Task: estimate the GGA-PBEsol result for Si2GeN4 (space group Fd-3m) (remark: doubtful).
Answer: ΔE$_{mix}$ vs. Fd$\bar{3}$m Si$_3$N$_4$ and Fd$\bar{3}$m Ge$_3$N$_4$ -45.95 meV/atom